First-principles data

At the rev-vdW-DF2 level, Si$_3$H$_8$ on NiSi(111) (Ni/Si termination) precovered by 1-dimethylamino-2-propoxide at 1.9 per nm² (1.54 nm² cell, dmap: 1-dimethylamino-2-propoxide) (remark: an adsorbed state may be short-lived; it may split as it lands; the layer has a lower arrangement that the search missed) shows a longest Si-H bond length within the adsorbate of 1.50 Å and a Si-Si bond length within the adsorbate of 2.35 Å. According to rev-vdW-DF2, Si$_3$H$_8$(ads) on (Co,Si)-terminated CoSi(100) (Si precoverage = 13.7 atoms/nm²) (simulation cell of 1.17 nm² in the surface plane) has a longest Si-H bond length within the adsorbate of 1.50 Å and a Si-Si bond length within the adsorbate of 2.35 Å.